DFT results

Formula	Case	Method	Average effective coordination number of S	Mean bond distance of S to its bonded neighbours [angstrom]
Hf0.5Zr0.5O2 (orthorhombic, Pca21, polar) with 1.56% of the anions replaced by S	stress-free, Hf16Zr16O63S SQS supercell, one configuration	r²SCAN+rVV10	3.3	2.440